| formula | system | functional | remark | work function φ [eV] |
|---|---|---|---|---|
| Cs₂TlVF₆ (cesium thallium vanadium fluoride) | (110)-oriented slab, thickness of about 13 Å, with substitution of the outermost F by Cl | PBEsol | - | 4.24 |
| K₂AlF₆ (potassium aluminum fluoride) | (101̄0)-oriented slab, approximately 10 Å thick, indexed in the ordered unit cell, with Rb on the outermost K sites | WC | doubtful | 6.87 |